DFT results

compound, symmetry, functional, states at the Fermi level per eV per atom of its element (Y 4d), states at the Fermi level per eV per atom of its element (Hf 5d), states at the Fermi level per eV per atom of its element (Ru 4d)
tetragonal Hf2 Ru3 Y1, P4/mmm, r2SCAN, 0.23, 0.18, 0.22